Computed values

| Crystal | Symmetry | System | Theory | Remark | Result |
|---|---|---|---|---|---|
| ZrNi2 | Fd-3m | r2SCAN structure | r2SCAN + SOC + Boltzmann transport with a constant relaxation time | the same calculation in r2SCAN missed its lab check on Hall coefficients for a constant mean free path; the lattice has imaginary phonons at 295 K in one or more functionals; the mean Hall coefficient's sign depends on the scattering that is assumed | ordinary weak-field Hall coefficient at 295 K (negative if electron-like) 2.26 ×10⁻¹⁰ m³/C |
| YNi2Al3 | P6/mmm | r2SCAN structure | LAK + Boltzmann transport with a constant mean free path | the same calculation in r2SCAN missed its lab check; the mean Hall coefficient's sign depends on the scattering that is assumed | ordinary weak-field Hall coefficient at 295 K (negative if electron-like) (field along a) 1.23 ×10⁻¹⁰ m³/C; ordinary weak-field Hall coefficient at 295 K (negative if electron-like) (field along c) -12.4 ×10⁻¹⁰ m³/C; ordinary weak-field Hall coefficient at 295 K (negative if electron-like) (averaged over directions) -3.31 ×10⁻¹⁰ m³/C |
| Nb3 Pb1 S6 | P6$_{3}$/mcm, #193 | structure optimized with r2SCAN | LAK + Boltzmann transport with a constant relaxation time | the same calculation in r2SCAN missed its lab check on Hall coefficients for a constant mean free path; so anisotropic that a polycrystal's value can lie far from the mean; numerically unsure, as it hardly conducts in one direction | ordinary weak-field Hall coefficient at 295 K (negative if electron-like) (field along a) 5.22 ×10⁻¹⁰ m³/C; ordinary weak-field Hall coefficient at 295 K (negative if electron-like) (field along c) 14.8 ×10⁻¹⁰ m³/C; ordinary weak-field Hall coefficient at 295 K (negative if electron-like) (averaged over directions) 8.42 ×10⁻¹⁰ m³/C |
| La4C5Cl2 | C2/m | r2SCAN structure, axes b < c < a | HSE06 + Boltzmann transport with a constant relaxation time | the same calculation in r2SCAN missed its lab check on Hall coefficients for a constant mean free path | ordinary weak-field Hall coefficient at 295 K (negative if electron-like) (averaged over directions) -9.40 ×10⁻¹⁰ m³/C |